DFT results

Mg2Pb3Se5 (space group R-3m, #166) was studied in mBEEF (remark: doubtful: it includes the strain energy of another functional's geometry), where its E_form equals -0.80 eV atom⁻¹. AlB3N4 (space group Amm2, #38) was studied in HSE, where its calculated band gap equals 6.17 eV.